compound  space group  method  remark  mixing energy relative to PbS2 and SnS2 in the I4/mcm structure [meV per atom]
Sn3PbS8  P422  r2SCAN  doubtful: the cell and its end members may not have kept one structure  0.805